{"compound": "Ba2HgPSb", "space_group": "P-1", "system": "neutral V_Hg, supercell size: 30 atoms, reference: pure elements", "method": "DFT (LDA)", "remark": "doubtful: it includes the strain energy of another functional's geometry", "E_f [eV]": 1.47}
{"compound": "Ba3Au", "space_group": "Cmcm", "system": "neutral V_Au, Au-rich case, periodic cell with 24 atoms", "method": "MS-B86bl", "remark": "doubtful: it includes the strain energy of another functional's geometry", "E_f [eV]": 1.59}
{"compound": "Sr3Pd4Sb4", "space_group": "Pmmm", "system": "neutral Sr_i, supercell size: 33 atoms, reference: pure elements", "method": "DFT-HSE06", "remark": "doubtful: it includes the strain energy of another functional's geometry", "E_f [eV]": 1.19}
{"compound": "Ga2O3", "space_group": "P63/mmc", "system": "neutral Ar interstitial, 40-atom cell, O-rich", "method": "DFT-HSE06", "E_f [eV]": 9.14}
{"compound": "Al3P2As", "space_group": "P-4m2", "system": "neutral Al_As, supercell size: 48 atoms, reference: pure elements", "method": "DFT (LDA)", "remark": "doubtful: it includes the strain energy of another functional's geometry", "E_f [eV]": 3.40}
{"compound": "NaIO3", "space_group": "Pnma", "system": "neutral V_O (site 2 of 2), supercell size: 40 atoms, reference: pure elements", "method": "DFT-r2SCAN", "remark": "doubtful: two programs disagree under PBEsol", "E_f [eV]": 1.93}
{"compound": "RuNiGe4", "space_group": "Fmmm", "system": "neutral V_Ru, supercell size: 24 atoms, reference: pure elements", "method": "GAM", "remark": "doubtful: it includes the strain energy of another functional's geometry", "E_f [eV]": 2.07}
{"compound": "ordered Sn0.75Ge0.25O2", "space_group": "Cm", "system": "neutral O_i, supercell size: 36 atoms, reference: pure elements", "method": "DFT-PBEsol", "E_f [eV]": 1.36}
{"compound": "NaCuZr2F11", "space_group": "P-1", "system": "neutral V_F (site 3 of 6), supercell size: 30 atoms, reference: pure elements", "method": "r2SCAN+rVV10", "remark": "doubtful", "E_f [eV]": 4.19}
{"compound": "AlB3P3As", "space_group": "Pm", "system": "neutral V_As, supercell size: 32 atoms, reference: pure elements", "method": "LAK", "remark": "doubtful: it includes the strain energy of another functional's geometry", "E_f [eV]": 2.85}
{"compound": "Sc4GeS2", "space_group": "P21/m", "system": "neutral V_Ge, supercell size: 28 atoms, reference: pure elements", "method": "DFT-r2SCAN", "E_f [eV]": 2.99}
{"compound": "Ge3Si", "space_group": "R-3", "system": "neutral Ge vacancy, 64-atom cell, Si-rich", "method": "DFT-PBEsol", "E_f [eV]": 0.97}
{"compound": "Hf2CoNiSi2", "space_group": "R3m", "system": "neutral Ni_Si (next to 3 Co and 1 Ni), supercell size: 24 atoms, reference: pure elements", "method": "r2SCAN+rVV10", "remark": "doubtful: it includes the strain energy of another functional's geometry", "E_f [eV]": 2.39}
{"compound": "Ca3Ag8Ga", "space_group": "Cm", "system": "neutral Ga-on-Ca antisite (next to 12 Ag and 4 Ca), 36-atom cell, from the pure elements", "method": "DFT-PBEsol", "E_f [eV]": 0.83}
{"compound": "Fe2CoPt3Ni2", "space_group": "Pmmm", "system": "neutral Co_Pt (next to 4 Fe, 4 Ni and 4 Pt), supercell size: 32 atoms, reference: pure elements", "method": "MS-B86bl", "remark": "doubtful: it includes the strain energy of another functional's geometry", "E_f [eV]": 0.43}
{"compound": "Hf5Ga2N3", "space_group": "R-3m", "system": "neutral Ga-on-N antisite (site 1 of 2), 40-atom cell, from the pure elements", "method": "r2SCAN+SOC", "remark": "doubtful: it includes the strain energy of another functional's geometry", "E_f [eV]": 6.53}
{"compound": "GaAlSe3", "space_group": "R3c", "system": "neutral Ga_Al, supercell size: 30 atoms, reference: pure elements", "method": "DFT-PBEsol", "remark": "doubtful", "E_f [eV]": 0.95}
{"compound": "Pd7Ni", "space_group": "Fm-3m", "system": "neutral H_i, Ni-rich case, periodic cell with 32 atoms", "method": "DFT-r2SCAN", "E_f [eV]": -0.03}
{"compound": "Ga5Al3As6Sb2", "space_group": "Pm", "system": "neutral Ga_Sb (next to 1 Al and 3 Ga), supercell size: 32 atoms, reference: pure elements", "method": "rVV10", "remark": "doubtful: it includes the strain energy of another functional's geometry", "E_f [eV]": 0.79}
{"compound": "HfFe6Ga6", "space_group": "Immm", "system": "neutral Ga vacancy (site 3 of 3), 26-atom cell, from the pure elements", "method": "AM05", "remark": "doubtful: it includes the strain energy of another functional's geometry", "E_f [eV]": 3.28}
{"compound": "CaMg6In4", "space_group": "P-6m2", "system": "neutral Mg vacancy (11-fold site), 33-atom cell, from the pure elements", "method": "SCAN+rVV10", "remark": "doubtful: it includes the strain energy of another functional's geometry", "E_f [eV]": 1.15}
{"compound": "SrAg3Se3", "space_group": "R-3", "system": "neutral B interstitial, 28-atom cell, from the pure elements", "method": "DFT-r2SCAN", "E_f [eV]": -0.43}
{"compound": "Zn2SnAs3", "space_group": "Cc", "system": "neutral V_Sn, supercell size: 36 atoms, reference: pure elements", "method": "DFT-r2SCAN", "E_f [eV]": 1.28}
{"compound": "MnCo5Al4", "space_group": "P4/mmm", "system": "neutral V_Co (site 1 of 3), supercell size: 40 atoms, reference: pure elements", "method": "MACE-MPA-0 (machine-learned potential)", "E_f [eV]": 1.28}